Simulation summary

At the r²SCAN+U level, triclinic Ag$_{2}$Ni$_{3}$Mn$_{3}$FePt(AsO$_{4}$)$_{2}$(PO$_{4}$)$_{4}$ (space group P1) shows a largest local moment of 4.27 μ_B, a μ$_{0M}$ of 0.00 T and an energetic preference for ferromagnetism over the lowest-lying alternative ordering of -7 meV per magnetic atom.

At the r2SCAN level, cubic K$_{2}$BiIrO$_{6}$ (space group Fm$\bar{3}$m) shows a largest local moment of 0.78 μ_B, a μ$_{0M}$ of 0.16 T, a magnitude of the spin polarisation P at the Fermi energy of 93 % and an energetic preference for ferromagnetism over the lowest-lying alternative ordering of 31 meV per magnetic atom.

According to r²SCAN+U+rVV10, monoclinic V$_{2}$O$_{4}$F (space group C2/m) has a largest local moment of 0.45 μ_B, a μ$_{0M}$ of 0.00 T and an energetic preference for ferromagnetism over the lowest-lying alternative ordering of -72 meV per magnetic atom.

According to r2SCAN, orthorhombic MnTi$_{2}$O$_{6}$ (space group Pnnm) has a largest local moment of 2.50 μ_B, a μ$_{0M}$ of 0.00 T and an energetic preference for ferromagnetism over the lowest-lying alternative ordering of -5 meV per magnetic atom.